Computed values

Within B3LYP-D4/C-PCM, the aqueous oxidation of the Ge-Si bond of GeH2(SiH3)-SiH3 (a cluster model of SiGe) by H2O2 (3 further explicit waters, etchant at 1 mol/L, multistep oxidation) (remark: this method missed its lab check; ωB97M-V's barriers for Ge and SiGe are far above those from measured etch rates) is found to have a ΔG(lower → upper point) at T = 25 °C using the barrier-determining pair from ωB97M-V of 129.9 kJ/mol.

Within r2SCAN+rVV10, the reaction O-[C3H9Si]* + AlCl3 → O-AlCl2* + [C3H9Si]Cl at a full inhibitor layer of (dimethylamino)trimethylsilane (bound by SiMe3(NMe2) + H* → SiC3H9* + C2H7N; 2.8 per nm²), less one molecule per cell, on a-SiO2 with an OH site density of 4.1 sites/nm² (1.45 nm² supercell) (remark: not checked against measurements; one patch of a glass that a learned potential made; the slab has a lower form) is found to have an apparent activation energy relative to the separated reactants of 0.05 eV, an E_a from the adsorbed state of 1.55 eV, a final-state energy with products adsorbed, relative to reactants at infinite separation of -0.65 eV and a ΔE_rxn (separated reactants → separated products) of -0.64 eV.

Within PBEsol ΔSCF on r2SCAN+rVV10 geometries, a Cl atom (in Cl3MoO; bonded to Mo, and to Al of the surface; Cl-Mo 2.42 Å, Cl-surface Al 2.39 Å; one of 2 alike) of reacted MoOCl4 (split into Cl3MoO (on Al and Ni) and Cl (on Al and Ni)) on bare NiAl (110) substrate (adsorbate coverage of 1.08 per nm²) (remark: its lab check passed, but had no case like this; other products may be lower) is found to have a Cl 2p3/2 core-level binding energy relative to E_F (calibrated against one experimental peak) of 199.00 eV.

an unsupported 6-cation-layer (001) slab cleaved from ferroelectric o-Hf0.5Zr0.5O2 (Pca21) (polar c axis, alternating Hf and Zr planes, 1 NH3 adsorbed on each surface per 26 Å² cell, surfaces labeled by the as-cut polarization) was studied in LDA on r2SCAN+rVV10 geometries (remark: not checked against measurements; the film left that phase as it relaxed, and what it became depends on the search; sensitive to the arrangement of H), where its vacuum level of the positively polarized surface relative to the negatively polarized surface equals 0.03 eV.

Within transition-state theory on HSE06-D3(BJ)//r2SCAN+rVV10, the reaction Cl* + H* → HCl(g) (recombinative desorption) at the two atoms of one dimer (Si-Cl and Si-H) on otherwise clean Si(001)-2×1 in which one Sb atom sits in the nearest like top site that has no bond to the site (2.36 nm² surface cell) (remark: r2SCAN+rVV10 missed its lab check on barriers; the products lie above the transition state; the saddle may be that of another motion) is found to have a log k (base 10, s⁻¹), 400 °C of -4.8, a log k (base 10, s⁻¹), 600 °C of -0.3, a log k (base 10, s⁻¹), 800 °C of 2.5 and a log k (base 10, s⁻¹), 1000 °C of 4.4.

the gas-phase reaction BH2N(CH3)2 → CH3NCH2 + BH3 was studied in r2SCAN-D4//PBE0-D3(BJ) (remark: not checked against measurements), where its ΔH_298K of reaction equals 266.4 kJ/mol.

An O vacancy in hafnon (hafnium silicate) (total spin moment of 1 μB in the -1 charge state and 0 μB in the -2 charge state) was studied in DFT-r2SCAN (remark: one charge is never the lowest (negative U); the spin is unsure; a lower electronic state was found; such values missed their lab check), where its relaxation energy in charge state -1, from the equilibrium geometry of charge state -2 equals 0.99 eV, its electron–phonon coupling strength (Huang–Rhys factor) in charge state -1, from the geometry of charge state -2 equals 35, its 1D effective phonon energy ħΩ, charge -1, -1/-2 CCD equals 22 meV, its relaxation energy in charge state -2, from the equilibrium geometry of charge state -1 equals 0.92 eV, its electron–phonon coupling strength (Huang–Rhys factor) in charge state -2, from the geometry of charge state -1 equals 28 and its 1D effective phonon energy ħΩ, charge -2, -1/-2 CCD equals 24 meV.

Within HSE06 on r2SCAN+rVV10 geometries, wurtzite AlN alloyed with B at 8.33% of cation sites, where B-containing and B-free basal cation planes alternate (stress-free conditions, Al44B4N48 computational cell, 48 formula units reversing polarization by the lowest-barrier unconstrained path located) is found to have a calculated VBM–CBM gap (at the transition state) of 5.26 eV.